[r²SCAN+rVV10] a free-standing (011) film of 8 cation layers cut from polar orthorhombic (Pca21) HfO2, polar axis c, at -1.5% biaxial strain, bare, faces named by its polarization as cut (remark: not checked against measurements; the film left that phase as it relaxed, and what it became depends on the search): surface excess stress per side of the slab, parallel to the 5.15 Å cell axis (negative if compressive) = -3.99 N/m, excess in-plane normal force per unit width per face perpendicular to the 5.15 Å cell edge (positive in tension) = 11.64 N/m, excess shear stress per face along the 5.15 Å cell edge (absolute value) = 0.01 N/m